First-principles data

RPBE on r²SCAN+rVV10 geometries run on one Ni atom on a substrate-free InSe single layer with an isolated Se vacancy in the uppermost Se plane (remark: not checked against measurements) finished: energy barrier for passing through the monolayer from its lowest-energy site = 2.13 eV
r²SCAN+rVV10 run on antipolar orthorhombic (Pbca) ZrO2 with Gd on 6.25% of the cation sites and compensating vacancies on 1.56% of the O sites, clamped to the polar phase's (001) plane at +2% biaxial strain, in its own lowest orientation, one quasi-random Zr30Gd2O63 cell finished: Q_Bader(Gd), mean = 2.20 e, Q_Bader(Zr), mean = 2.69 e, Q_Bader(O), mean = -1.35 e
scalar-relativistic Hartree-Fock run on single gas-phase pair of neutral Fe and In atoms, lowest-lying state found, central collision (b = 0), energy in the centre-of-mass frame (remark: not checked against measurements) finished: apsis of the collision at 1 eV = 2.335 angstrom, apsis of the collision at 3 eV = 2.053 angstrom, apsis of the collision at 10 eV = 1.714 angstrom, apsis of the collision at 30 eV = 1.419 angstrom, apsis of the collision at 100 eV = 1.112 angstrom, apsis of the collision at 300 eV = 0.847 angstrom
HSE06 run on cubic ZnTe, H in an interstitial position (remark: spin-orbit coupling matters here, and is left out) finished: ε(+/-) − Ev = 1.10 eV, Ec − ε(+/-) = 1.23 eV
transition-state theory on rev-vdW-DF2//r²SCAN+rVV10 run on hydroxylated monoclinic HfO2(001) with 7.6 bridging OH/nm², reaction O-Hf(C5H5)(NMe2)2* + H2O → O-Hf(C5H5)(NMe2)(OH)* + HNMe2 (co-reactant's ligand exchange; following O-H* + HfCp(NMe2)3 → O-Hf(C5H5)(NMe2)2* + HNMe2; the grafted Hf is bonded to two O and one OH of the surface), lateral cell area of 1.06 nm² (remark: r2SCAN+rVV10 missed its lab check on barriers; a higher saddle may lie on the way; the barrier may be largely the molecule's release from another site) finished: log10 of the gas-surface reaction rate in s⁻¹ per free site at a reactant gas pressure of 1 Torr and 100 °C = -0.1, log10 of the gas-surface reaction rate in s⁻¹ per free site at a reactant gas pressure of 1 Torr and 200 °C = 0.3, log10 of the gas-surface reaction rate in s⁻¹ per free site at a reactant gas pressure of 1 Torr and 300 °C = 0.5, log10 of the gas-surface reaction rate in s⁻¹ per free site at a reactant gas pressure of 1 Torr and 400 °C = 0.7, lg(k/s⁻¹), adsorbed state → TS, at 100 °C = 0.9, lg(k/s⁻¹), adsorbed state → TS, at 200 °C = 3.3
scalar-relativistic Hartree-Fock run on single gas-phase pair of neutral Fe and Re atoms, lowest-lying state found, central collision (b = 0), energy in the centre-of-mass frame (remark: not checked against measurements; lacks spin-orbit coupling, which matters here) finished: apsis of the collision at 10 eV = 1.695 angstrom, apsis of the collision at 30 eV = 1.338 angstrom, apsis of the collision at 100 eV = 1.063 angstrom
detailed balance with unit sticking on r²SCAN+rVV10//rev-vdW-DF2 run on HCN surface species on NiSi(010) with Ni and Si in the outermost layer (axis lengths b < a < c) (remark: the same calculation in rev-vdW-DF2 missed its lab check on binding energies) finished: log10(kd/s⁻¹) for desorption at 200 °C = -4.5, log10(kd/s⁻¹) for desorption at 300 °C = -0.8, log10(kd/s⁻¹) for desorption at 400 °C = 1.8
r2SCAN run on amorphous oxide of Ga and Zn in the atomic ratio 1:1, Zn atom (neighbours O at 2.00, 2.13, 2.14 and 2.24 Å; nearest metal Zn at 2.81 Å; 1.55 Å from the defect) with the most spin in its sphere at an O vacancy (charge +1; the missing O was bonded to 1 Ga and 3 Zn; nearest metals Zn at 1.6 Å, Zn at 1.7 Å, Zn at 2.4 Å, Ga at 3.1 Å and Ga at 3.3 Å) (remark: a learned potential made the glass; this form is never the stable one in HSE06) finished: s-projected atomic spin population (PAW sphere) = 0.073 electrons, p-orbital spin population in the atom's PAW sphere = 0.054 electrons, spin-up minus spin-down d occupation in the atom's PAW sphere = 0.006 electrons